{"formula": "3C-SiC", "sg": "F-43m", "case": "interstitial Fe, in the lowest form on its migration path", "xc": "r²SCAN", "remark": "not checked against measurements", "isotropic principal value of the elastic dipole (positive if it expands the crystal) (charge +2, Fermi level at the valence band top) [eV]": 9.1}
{"formula": "C-type yttrium(III) oxide", "case": "Si_Y, Y site, CN = 6 (O), d_avg = 2.28 Å, M = 1 μB (q = +2), 0 μB (q = +1)", "xc": "HSE", "remark": "such energies were too low in their lab check", "vertical emission energy if radiative (electron capture at charge +2) [eV]": 3.66}
{"formula": "gas-phase oxidative addition Rh(C2H4)(acac) + PH3 → RhH(C2H4)(acac)(PH2)", "case": "acac: acetylacetonate", "xc": "ωB97X-D3(BJ)", "remark": "the bond is only partly broken in the product", "P-H distance (broken bond, in the product) [Å]": 1.68, "P-H Mayer bond order (broken bond, in the product)": 0.50, "Rh-P distance (new bond in the product) [Å]": 2.31, "Rh-P Mayer bond order (new bond in the product)": 0.75, "Rh-H distance (new bond in the product) [Å]": 1.60, "Rh-H Mayer bond order (new bond in the product)": 0.50}
{"formula": "C-type lanthanum(III) oxide", "case": "Ru_i", "xc": "r²SCAN with HSE06 band edges", "remark": "a lower state may be missing; less sure for a partly filled d or f shell; r2SCAN misplaces the host's 4f levels; the host's gap may be too narrow", "transition level above valence band (+3/+2) [eV]": 1.73, "transition level below conduction band (+3/+2) [eV]": 3.20, "transition level above valence band (+2/+1) [eV]": 3.23, "transition level below conduction band (+2/+1) [eV]": 1.69, "transition level above valence band (+1/0) [eV]": 3.57, "transition level below conduction band (+1/0) [eV]": 1.36}